Simulation summary

## TiNi3Zn2 in P4/mmm, #123, (101) surface plane, 10.5 Å film
r²SCAN results
calculated band gap: 0.00 eV

## Nb5Mo in P4/mmm, #123, (110) surface plane, 6.9 Å film
HSE06 results
calculated band gap: 0.00 eV